Compound & Case & Functional & Remark & Result \\
\hline
As dangling bond (backed by one As, one Ga and one In) with added H near the interface of Al2O3 on As-terminated In0.5Ga0.5As(001) & 0.9 Å beneath the top (001) surface of In0.5Ga0.5As, As-terminated, in contact with Al2O3, interface 1 & HSE06 & one site in one model; the defect moves or rebonds away from this site; this method missed its lab check & one third of the trace of the 75As hyperfine tensor A, atom with the most spin, charge state -1 -31.5 MHz \\
near-interface H interstitial at coherently strained Al0.25Ga0.75As on GaAs(001) & 5.6 Å into the Al0.25Ga0.75As from interface 1, bonded to 1 As + 1 Ga at charge +1, bonded to 1 Al at charge -1 & HSE06 & one site in one model; this method missed its lab check & one third of the trace of the 75As hyperfine tensor A, atom with the most spin, charge state 0 306.5 MHz \\
an As dangling bond (backed by two Ga) near the interface of Al2O3 on As-terminated GaAs(001) & 0.7 Å into the GaAs from interface 1, the upper As-terminated (001) face of GaAs against Al2O3 & HSE06 & one site in one model; this method missed its lab check & one third of the trace of the 75As hyperfine tensor A, atom with the most spin, charge state 0 178.9 MHz \\